amorphous InGaZnO4, O atom (neighbours Ga at 1.82 Å (which has 4 O), Zn at 1.97 Å (3 O), In at 2.09 Å (5 O); 2.41 Å from the defect) at an O vacancy (charge 0; the missing O was bonded to 1 In, 1 Ga and 1 Zn; nearest metals Zn at 1.7 Å, Ga at 1.7 Å, In at 2.5 Å, Ga at 2.6 Å and In at 2.9 Å) by r2SCAN ΔSCF (remark: not checked against measurements; a learned potential made the glass; includes a lasting rearrangement of the glass) → O 1s XPS binding energy shift vs. the mean over O atoms in the defect-free film 0.06 eV